First-principles data

1. SnTiZrS6 [P3m1], +1% [11-20] uniaxial strain: TPSSh calculated energy gap 1.1 eV
2. Sn2SrBaN4 [I-4], +1% [110] uniaxial strain: r2SCAN meta-GGA calculated energy gap 1.7 eV